Computed values

DFT-LDA predicts that cubic spinel cadmium indate has a calculated band gap of 1.07 eV.
hybrid DFT (HSE06) gives cotunnite-type strontium hydride a calculated least direct gap of 4.92 eV.